Simulation summary

ThSi2-type yttrium disilicide (I41/amd, #141), 2p3/2 core orbital of silicon by HSE -> binding energy with respect to E_F 99.38 eV
α-GeTe (R3m), holes by HSE06 with spin–orbit coupling -> (S²σ/τ)_max at T = 300 K 18 ×10¹⁰ W/(m K² s), (S²σ/τ)_max at T = 600 K 57 ×10¹⁰ W/(m K² s), (S²σ/τ)_max at T = 900 K 110 ×10¹⁰ W/(m K² s)
Ag4Hg3Sn2Se9 (P1, #1) by r2SCAN+rVV10 and r2SCAN (remark: signs depend on the cell's orientation) -> piezoelectric stress coefficient e31 0.00 C/m2, piezoelectric stress coefficient e32 -0.06 C/m2, piezoelectric stress coefficient e33 -0.24 C/m2, piezoelectric stress coefficient e34 -0.05 C/m2, piezoelectric stress coefficient e35 -0.17 C/m2, piezoelectric stress coefficient e36 0.01 C/m2
Eu3(BO3)2 (C2/c, #15) by r²SCAN -> root mean square displacement (RMSD) of O along the crystallographic a axis at 298 K 0.109 Å, root-mean-square displacement of oxygen atoms along b at 298 K 0.084 Å, O c-axis RMS displacement at 298 K 0.113 Å
Al4SnS7 (Pc, #7) by r²SCAN -> root mean square displacement (RMSD) of S along the crystallographic a axis at 298 K 0.124 Å, root-mean-square displacement of sulfur atoms along b at 298 K 0.110 Å, S c-axis RMS displacement at 298 K 0.112 Å
CrRh2Te4 (C2/m, #12), 2p core orbital of chromium, reference: chromium, in space group 229 by r²SCAN -> binding energy with respect to E_F 573.12 eV, binding energy shift ΔE_B -1.14 eV, core-level binding energy shift due to initial-state effects -1.39 eV, core-hole screening contribution to the binding energy shift 0.25 eV
half-Heusler titanium cobalt antimonide, p-type transport by r2SCAN with spin–orbit coupling (remark: The undoped crystal's own electrons and holes change the coefficient by 10 μV/K or more up to 10¹⁸ per cm³ at 900 K, and the second set's often at heavier doping and lower temperature too. Those values hang on the gap, and on giving electrons and holes the same relaxation time. HSE06 gives these bands a gap of 1.40 eV) -> thermopower at 300 K for a doping level of 1e+18 cm⁻³ 690 μV K⁻¹, thermopower at 300 K for a doping level of 1e+19 cm⁻³ 492 μV K⁻¹, thermopower at 300 K for a doping level of 1e+20 cm⁻³ 303 μV K⁻¹, thermopower at 300 K for a doping level of 1e+21 cm⁻³ 157 μV K⁻¹
CaZnO2 (Pnma, #62), at 300 K by r²SCAN -> intragrain lattice thermal conductivity along a for a grain size of 100 nm 2.3 W m-1 K-1, intragranular κ_lat along the b axis (grain size 100 nm) 4.7 W m-1 K-1, lattice thermal conductivity along the c axis within a single 100 nm grain 2.4 W m-1 K-1
Ba2MgSeO6 (Fm-3m, #225), p-type transport by HSE06 with spin–orbit coupling -> thermopower at 300 K for a doping level of 1e+18 cm⁻³ 744 μV K⁻¹, thermopower at 300 K for a doping level of 1e+19 cm⁻³ 546 μV K⁻¹, thermopower at 300 K for a doping level of 1e+20 cm⁻³ 350 μV K⁻¹, thermopower at 300 K for a doping level of 1e+21 cm⁻³ 165 μV K⁻¹
matlockite-type barium chloride fluoride (P4/nmm, #129), p-type transport by r2SCAN with spin–orbit coupling -> (S²σ/τ)_max at T = 300 K 8.7 ×10¹⁰ W/(m K² s), (S²σ/τ)_max at T = 600 K 21 ×10¹⁰ W/(m K² s), (S²σ/τ)_max at T = 900 K 25 ×10¹⁰ W/(m K² s)
yttrium dodecaboride (Fm-3m, #225) by r²SCAN -> λ_e-ph 0.28, share of the total EPC constant due to the three lowest-frequency phonon branches 24 %, SC transition temperature (Tc) 0.00 K, T_c (anisotropic) 0.00 K, Sommerfeld constant γ including the electron-phonon factor (1 + λ) 2.9 mJ/(K² mol of formula units), density of states at the Fermi level for both spins 0.07 per eV per atom; vs measured: superconducting temperature = 4.7 K
octalithium plumbate (R-3, #148), at 300 K by r²SCAN -> phonon thermal conductivity along the a axis 3.8 W m-1 K-1, lattice thermal conductivity along the b axis 3.8 W m-1 K-1, κ_ph ∥ c 4.0 W m-1 K-1
ZnPdScO4 (C2/c, #15), at 600 K by r²SCAN -> phonon frequency below which 50% of the heat is carried for a grain size of 100 nm 80 cm^-1, phonon frequency below which 90% of the heat is carried for a grain size of 100 nm 214 cm^-1
Bi3AlO6 (Cmc21, #36), p-type transport by r2SCAN with spin–orbit coupling -> thermopower at 600 K for a doping level of 1e+18 cm⁻³ 796 μV K⁻¹, thermopower at 600 K for a doping level of 1e+19 cm⁻³ 597 μV K⁻¹, thermopower at 600 K for a doping level of 1e+20 cm⁻³ 400 μV K⁻¹, thermopower at 600 K for a doping level of 1e+21 cm⁻³ 211 μV K⁻¹
Ag2In2GeO6 (C2/m), at 300 K by r²SCAN -> phonon thermal conductivity along the a axis 8.4 W m-1 K-1, lattice thermal conductivity along the b axis 7.7 W m-1 K-1, κ_ph ∥ c 13 W m-1 K-1
La6ZrO12 (R-3, #148) by r²SCAN (remark: has imaginary modes; may be too low, without LO-TO splitting) -> highest phonon frequency ω_max 610 cm^-1